Calculated properties

Cu3POSe3 (space group Cm), electrons
functional: HSE06+SOC
Seebeck coefficient at 600 K (doping 1e+18 per cm³): -470 μV/K
Seebeck coefficient at 600 K (doping 1e+19 per cm³): -284 μV/K
Seebeck coefficient at 600 K (doping 1e+20 per cm³): -160 μV/K
Seebeck coefficient at 600 K (doping 1e+21 per cm³): -72 μV/K

Na2PdH4 (space group I4/mmm, No. 139)
functional: DFT (r2SCAN)
highest polar longitudinal frequency: 1679 cm-1

Li2CaSiO4 (space group I-42m, No. 121)
functional: DFT (r2SCAN)
electron Frohlich coupling: 2.36
electron polaron binding: 176 meV
electron polaron mass: 0.82 m_e
hole Frohlich coupling: 5.30
hole polaron binding: 416 meV
hole polaron mass: 12 m_e

PbSe2O5 (space group P21/c), at 300 K
functional: DFT (r2SCAN)
median free path (heat carriers): 9.5 nm
median speed (heat carriers): 1.5 km/s
median lifetime (heat carriers): 6.8 ps

KPb2Br5 (space group I4/mcm, No. 140)
functional: r²SCAN+rVV10
remark: without LO-TO splitting
highest zone-center phonon frequency: 148 cm⁻¹

CaCu6O8 (space group Fm-3m, No. 225)
functional: DFT (r2SCAN)
volume: 12.8 Å³ per atom

Se2F (space group P1, No. 1)
functional: DFT (r2SCAN)
remark: signs depend on the cell's orientation
second-harmonic coefficient (d33): -40.3 pm/V
second-harmonic coefficient (d31): 37.9 pm/V
second-harmonic coefficient (d11): -35.2 pm/V
second-harmonic coefficient (d16): 20.1 pm/V
second-harmonic coefficient (d32): -14.5 pm/V
second-harmonic coefficient (d13): -9.81 pm/V

SbTeSe3 (space group P21/m, No. 11)
functional: r²SCAN+rVV10
formation energy: -0.04 eV per atom

GaSeS (space group P1, No. 1)
functional: DFT (r2SCAN)
remark: signs depend on the cell's orientation
second-harmonic coefficient (d14): -23.7 pm/V
second-harmonic coefficient (d16): 18.0 pm/V
second-harmonic coefficient (d13): 15.6 pm/V
second-harmonic coefficient (d33): 1.72 pm/V

NaH2AsO4·H2O (space group P21/m, No. 11), holes in the valence band
functional: r²SCAN+SOC
remark: The holes are so heavy that they may hop rather than move in bands, which the calculation assumes
Seebeck coefficient at 600 K (doping 1e+18 per cm³): 840 μV/K
Seebeck coefficient at 600 K (doping 1e+19 per cm³): 642 μV/K
Seebeck coefficient at 600 K (doping 1e+20 per cm³): 443 μV/K
Seebeck coefficient at 600 K (doping 1e+21 per cm³): 246 μV/K

orthorhombic Pr2SiO4Te, at T = 600 K
functional: DFT (r2SCAN)
lattice thermal conductivity within one 100 nm grain (a): 1.4 W/(m K)
lattice thermal conductivity within one 100 nm grain (b): 1.5 W/(m K)
lattice thermal conductivity within one 100 nm grain (c): 1.1 W/(m K)

ZnGeF6 (space group R-3, No. 148), electrons in the conduction band
functional: HSE06+SOC
highest power factor over relaxation time (300 K): 3.1 ×10¹⁰ W/(m K² s)
highest power factor over relaxation time (600 K): 8.5 ×10¹⁰ W/(m K² s)
highest power factor over relaxation time (900 K): 15 ×10¹⁰ W/(m K² s)

sodium electro-sodalite (Na4Al3Si3O12)
functional: DFT (r2SCAN)
remark: without LO-TO splitting
highest zone-center phonon frequency: 1070 cm⁻¹

Ca3Mn2O7 (space group Cmc21, No. 36)
functional: r²SCAN+U and PBEsol+U
highest polar longitudinal frequency: 782 cm-1

Ge7Si25 (space group P1, No. 1)
functional: HSE06+SOC
undoped carriers of each sign (600 K): 2.4e+15 per cm³
undoped carriers of each sign (900 K): 1.5e+17 per cm³

BaYAgSe3 (space group Cmcm, No. 63)
functional: r²SCAN+SOC
undoped conductivity over relaxation time (a, 900 K): 0.00045 ×10¹⁸ per Ω m s
undoped conductivity over relaxation time (b, 900 K): 0.00019 ×10¹⁸ per Ω m s
undoped conductivity over relaxation time (c, 900 K): 0.00021 ×10¹⁸ per Ω m s